At the AM05 level, TiV2C in Cmcm shows a DOS within ~0.2 eV of EF of 0.753 states/eV per atom.